First-principles data

* film of NaCl-type holmium arsenide (100) on cubic scandium fluoride (110), coincidence cell 2: r²SCAN+rVV10 (remark: this method failed a lab check: work of separation) ideal work of separation (W_sep) 1.05 J m⁻²
* Ba3 O5 Ti1 in I4/mcm: r2SCAN net spin moment 0.0 μB per atom
* Pd7In3 in C2/m: r2SCAN net spin moment 0.0 μB per atom
* bilayer with hafnium disulfide on top of phosphorene: HSE06 with r²SCAN's spin-orbit shift calculated E_g(phosphorene) 1.55 eV, calculated E_g(HfS₂) 2.01 eV
* film of cubic HoTl(100) on orthorhombic nickel monosilicide (001): r²SCAN+rVV10 ideal work of separation (W_sep) 3.72 J m⁻², shortest distance across the interface 2.67 angstrom, ΔΦ (HoTl relative to NiSi) -1.29 eV
* cubic zirconium carbide (100) on cubic calcium oxide (100), coincidence cell 2: r²SCAN+rVV10 with HSE06 band edges (remark: this method failed a lab check: a barrier's change between two metals on one substrate) n-SBH 2.80 eV, p-SBH 2.51 eV
* Pm-3m SrTiO3(100) on I4/mmm Sr3Ti2O7(001): r²SCAN+rVV10 ideal work of separation (W_sep) 2.91 J m⁻², shortest distance across the interface 1.95 angstrom, dipole-induced potential shift at the interface 2.59 eV
* film of ε-GaSe(0001) on orthorhombic Y₃TaO₇(110): r²SCAN+rVV10 ideal work of separation (W_sep) 0.441 J m⁻², shortest distance across the interface 3.12 angstrom, dipole-induced potential shift at the interface -0.196 eV
* ML antimonene supported on AuIn₂(111): r²SCAN+rVV10 work per unit area to rigidly separate the interface 0.537 J m⁻², sheet-to-surface distance 2.67 angstrom, contact work function 4.23 eV, vacuum-level shift ΔE_vac upon sheet adsorption -0.0398 eV
* film of tetragonal magnesium fluoride (100) on cubic aluminum phosphide (110): r²SCAN+rVV10 ideal work of separation (W_sep) 1.01 J m⁻², shortest distance across the interface 1.78 angstrom, dipole-induced potential shift at the interface -0.907 eV
* P21/c Pd7Se2(001) on P42/mnm SnO2(100): r²SCAN+rVV10 shortest distance across the interface 2.14 angstrom, dipole-induced potential shift at the interface -1.53 eV
* iridium(001)/yttrium orthovanadate (100) stack: r²SCAN+rVV10 (remark: this method failed a lab check: a work of adhesion's change between two substrates) separation work 1.12 J m⁻², adhesion work (no more than twice the surface energy of the metal) 1.12 J m⁻², contact angle (CA) 133 degrees
* Mg1 N1 Zr3 in Cmcm: r2SCAN ΔE_f -0.8 eV atom⁻¹
* film of thortveitite-type lutetium pyrosilicate (110) on rhombohedral RbYS₂(11-20): r²SCAN+rVV10 ideal work of separation (W_sep) 0.859 J m⁻², shortest distance across the interface 2.29 angstrom, dipole-induced potential shift at the interface 0.585 eV
* film of hexagonal titanium(10-10) on hexagonal aluminum nitride (11-20), coincidence cell 2: r²SCAN+rVV10 shortest distance across the interface 1.90 angstrom, dipole-induced potential shift at the interface -0.102 eV
* Fm-3m Al(111) on Pm-3n Nb3Te(110), fit 2: r²SCAN+rVV10 ideal work of separation (W_sep) 4.43 J m⁻², shortest distance across the interface 2.65 angstrom, ΔΦ (Al relative to Nb₃Te) 0.540 eV
* boron arsenide (001)–hafnium interface: r²SCAN with HSE06 band edges (remark: this method failed a lab check: a barrier's change between two contacts on one III–V crystal; this method failed a lab check: a barrier's change between two nitrides or other such compounds on Si or Ge) n-SBH 1.28 eV, p-SBH 0.481 eV
* film of α-Al(100) on zircon-type zirconium silicate (110): r²SCAN+rVV10 shortest distance across the interface 1.82 angstrom, dipole-induced potential shift at the interface 0.280 eV
* titanium disilicide (111) [Fddd] on monoclinic gallium oxide (100): r²SCAN+rVV10 with HSE06 band edges (remark: this method failed a lab check: a barrier's change between two metals on one substrate) n-SBH 0.206 eV, p-SBH 3.96 eV
* film of hexagonal hafnium(10-11) on monoclinic Pt₆Si₅(001), coincidence cell 2: r²SCAN+rVV10 ideal work of separation (W_sep) 4.77 J m⁻², shortest distance across the interface 2.64 angstrom, ΔΦ (Hf relative to Pt₆Si₅) -1.11 eV
* ZnₓCd₁₋ₓSe (x = 0.375)/CdₓMg₁₋ₓSe (x = 0.3125) heterojunction grown on InP(001): HSE06 with spin–orbit coupling conduction-band edge of Cd₀.₃₁₂₅Mg₀.₆₈₇₅Se above that of Zn₀.₃₇₅Cd₀.₆₂₅Se 0.572 eV, valence-band edge of Zn₀.₃₇₅Cd₀.₆₂₅Se above that of Cd₀.₃₁₂₅Mg₀.₆₈₇₅Se 0.504 eV, calculated E_g(Zn₀.₃₇₅Cd₀.₆₂₅Se) 1.62 eV, calculated E_g(Cd₀.₃₁₂₅Mg₀.₆₈₇₅Se) 2.69 eV
* Cmcm CaSO4(100) on P-3m1 Pd3P2S8(0001): r²SCAN+rVV10 ideal work of separation (W_sep) 0.133 J m⁻², shortest distance across the interface 3.00 angstrom, dipole-induced potential shift at the interface 0.565 eV
* film of rhombohedral molybdenum diboride (10-14) on perovskite lanthanum rhodate (001): r²SCAN+rVV10 shortest distance across the interface 1.42 angstrom, dipole-induced potential shift at the interface 0.720 eV
* Pm-3m ScF3(110) on F-43m CdTe(110): r²SCAN+rVV10 ideal work of separation (W_sep) 0.452 J m⁻², shortest distance across the interface 2.30 angstrom, dipole-induced potential shift at the interface 1.56 eV
* film of hexagonal nickel antimonide (10-10) on orthorhombic tantalum(V) nitride (001): r²SCAN+rVV10 (remark: this method failed a lab check: work of separation) ideal work of separation (W_sep) 1.14 J m⁻²
* film of cubic BaNbO₃(100) on cubic vanadium nitride (100): r²SCAN+rVV10 ideal work of separation (W_sep) 2.88 J m⁻², shortest distance across the interface 2.09 angstrom, ΔΦ (BaNbO₃ relative to VN) -1.29 eV
* film of cubic strontium oxide (100) on orthorhombic Sr₂Sn(100): r²SCAN+rVV10 ideal work of separation (W_sep) 0.681 J m⁻², shortest distance across the interface 2.45 angstrom, dipole-induced potential shift at the interface -1.18 eV
* film of cubic rubidium chloride (110) on cubic iridium triphosphide (110): r²SCAN+rVV10 with HSE06 band edges valence-band edge of RbCl above that of IrP₃ -4.75 eV, conduction-band edge of RbCl above that of IrP₃ 0.846 eV
* film of cubic lithium bromide (100) on hexagonal copper scandium oxide (11-20): r²SCAN+rVV10 ideal work of separation (W_sep) 0.763 J m⁻², shortest distance across the interface 1.93 angstrom, dipole-induced potential shift at the interface 0.934 eV
* fcc gold(110) on rhombohedral ZnPdF₆(12-32), coincidence cell 2: r²SCAN+rVV10 with HSE06 band edges (remark: this method failed a lab check: a barrier's change between two metals on one substrate) n-SBH 0.704 eV, p-SBH 3.20 eV
* film of MAX-phase Ti₂AlN(0001) on cubic lithium antimonide (111): r²SCAN+rVV10 (remark: this method failed a lab check: work of separation) ideal work of separation (W_sep) 1.58 J m⁻²
* film of rutile ruthenium dioxide (110) on zircon-type hafnium silicate (100): r²SCAN+rVV10 (remark: this method failed a lab check: work of separation) ideal work of separation (W_sep) 0.879 J m⁻²